DFT results

Calculations on SnCd7Se4Te4 (Pm) with r2SCAN+rVV10 yield an E_form of -0.5 eV/atom.